Computed values

β-Si3N4 [P63/m], vacancy of Si next to interstitial O, charge +3, C1 symmetry
functional: DFT (r2SCAN)
average O–N bond length over 2 bonds to the defect O: 1.410 Å
net integrated spin magnetization: 1 μ_B